{"formula": "MnIr3", "sg": "R-3m", "xc": "r2SCAN", "maximum local moment m_max [Bohr magnetons]": 3.44, "magnetic polarization J [T]": 0.00, "magnitude of the spin polarisation P at the Fermi energy [%]": 0.00, "energy by which FM order is favored over the best competing order [meV per magnetic atom]": -261}